First-principles data

Calculations on the (111) surface of MoCo₃ (Pm3̄m, No. 221) (6.1 Å thin film) with PET-OMat-S (machine-learned potential) yield a surface formation energy of 2.45 J m⁻².
With PBEsol, we obtain for sodium indate (R3̄m, No. 166) a highest zone-center phonon frequency of the computed cell of 473.8 cm^-1.
Calculations on the (100) surface of Sr₄MgZnN₄ (Cmmm, No. 65) (8.1 Å thin film) with LDA yield an E_vac − E_CBM of 2.56 eV.
Calculations on Si₃Ge₃N₈ (Pm, No. 6) with LDA (remark: doubtful: it includes the strain energy of another functional's geometry) yield an enthalpy of mixing ΔH_mix from the P63/m end members Si₃N₄ and Ge₃N₄ of 8.077 meV per atom.
Calculations on a 2D sheet of In₄TeSeS₂ (Pm, No. 6) (2-layer) with r2SCAN+D3(BJ) yield a mean distance to the closest neighbouring atom of 2.584 Å, a height difference Δz between the highest and lowest atoms of 14.23 Å and an average spacing between neighboring layers of 8.605 Å.
Calculations on the (010) surface of alpha-vanadium pentoxide (Pmmn, No. 59) (11.6 Å thin film) with CHGNet 0.3.0 (machine-learned potential) yield a surface formation energy of 0.46 J m⁻².
With PBE, we obtain for the (11-20) surface of AuCuSn2 (P-3m1) (8.6 Å film) a surface formation energy of 0.69 J m⁻².
With PBE, we obtain for Hf₂ZrTiN₄ (I4/mmm, No. 139) a density of states N(E) averaged over approximately EF ± 0.4 eV of 0.370 states/eV per atom.